{"compound": "adsorbate-free Si(111)-2×2 surface with adatoms", "system": "band of the rock of SiH2 bonded to Cl and Si (mixed with the motion of the slab's own bonds; one mode per cell) at the reacting site after the step SiH2Cl2(g) → SiH2Cl* + Cl* (at an adatom and the nearest rest atom (bare Si and bare Si)), cell covering 1.5 square nanometres", "method": "r2SCAN+rVV10", "remark": "not checked against measurements; the product may have lower forms", "infrared intensity (per cell, field normal to the surface) [km/mol]": 0.0}
{"compound": "Q³ α-cristobalite SiO₂(101) surface (4.9 SiOH nm⁻²)", "system": "band of the O-H stretch of weakly hydrogen-bonded OH bonded to Si (the lower in wavenumber of 2 such; one mode per cell) at the reacting site before the step Mg-O-H* + Hf(NMe2)4 → Mg-O-Hf(NMe2)3* + HNMe2 (earlier: MgCp2 binds at O-H and loses Cp as CpH, then H2O replaces the grafted group's Cp with OH, releasing CpH), cell covering 1.6 square nanometres", "method": "r2SCAN+rVV10", "remark": "not checked against measurements; other bonds also changed, which the equation doesn't show", "infrared intensity (per cell, field normal to the surface) [km/mol]": 0.3}
{"compound": "β-Si₃N₄(0001) with NH₂ and NH coverages of 6.0 and 6.0 nm⁻²", "system": "band of the wag of BH2 bonded to B and N (mixed with the twist of BH2 bonded to B and N; the higher in wavenumber of 2 such; one mode per cell) at the reacting site after the step N-H* + B2H6 → N-B2H5* + H2, cell covering 1.5 square nanometres", "method": "rev-vdW-DF2", "remark": "not checked against measurements; the product may have lower forms", "infrared intensity (per cell, field normal to the surface) [km/mol]": 30}